Simulation summary

tetragonal Mg₂NiSc₂ [I4/mmm, No. 139], (001) plane strained biaxially by +1%; HSE06 (remark: without LO-TO splitting); highest optical phonon frequency at Γ 282 1/cm
Sc4GeSe2Te [P2/m]; MACE-MPA-0 (machine-learned potential) (remark: without LO-TO splitting); highest optical phonon frequency at Γ 228 1/cm
MgIn2SeS3 [P1]; r2SCAN+D4 (remark: without LO-TO splitting); highest optical phonon frequency at Γ 351 1/cm
rhombohedral AsBaIZn [R3̄m, No. 166]; PBEsol+D3(BJ) (remark: without LO-TO splitting); highest optical phonon frequency at Γ 212 1/cm
trigonal Ag₂As₄Ba₃Cd₂ [P3̄m1, No. 164], with the lattice vectors of Ba₃Au₂Cd₂As₄; MACE-MPA-0 (machine-learned potential) (remark: without LO-TO splitting); highest optical phonon frequency at Γ 160 1/cm
SnGe5Si2 [Cmm2]; GFN1-xTB (tight binding) (remark: without LO-TO splitting); highest optical phonon frequency at Γ 333 1/cm
ε-tantalum nitride [P6̄2m, No. 189], (0001) plane strained biaxially by +0.8%; r²SCAN (remark: without LO-TO splitting); highest optical phonon frequency at Γ 676 1/cm
orthorhombic Ca₂Pd₂Zn [Immm, No. 71]; PBEsol (remark: without LO-TO splitting); highest optical phonon frequency at Γ 213 1/cm
tetragonal AgPt₃Ru₂ [P4/mmm, No. 123], with the lattice vectors of Ru₂Ni₃Ag; MACE-MPA-0 (machine-learned potential) (remark: without LO-TO splitting); highest optical phonon frequency at Γ 287 1/cm
rhombohedral AgCaClSe [R3̄m, No. 166], (0001)-plane biaxial strain: +3%, cell clamped out of plane; rVV10 (remark: without LO-TO splitting); highest optical phonon frequency at Γ 224 1/cm
orthorhombic HfO₈Sn₃ [Pmmm, No. 47]; PET-OMAD-S (machine-learned potential) (remark: without LO-TO splitting); highest optical phonon frequency at Γ 750 1/cm
YNiSi [P4/nmm]; PET-OMat-S (machine-learned potential) (remark: without LO-TO splitting); highest optical phonon frequency at Γ 322 1/cm